Computed values

formula  case  functional  remark  shortest Si-Si bond distance [Å]  Si-Si bond length (max) [Å]  bond length between surface Si and adsorbate I [Å]
bare Si(100) in the p(2×2) buckled-dimer reconstruction  surface Si atom (bonded to 3 Si, and to I of the adsorbate; 0.5 Å below the adsorbate-free surface's top heavy atom; one of 3 alike) beside reacted TiI4 (split into I3Ti (on Si) and I (on Si)), 0.85 nm⁻² coverage  r2SCAN+rVV10  other products may be lower  2.34  2.41  2.57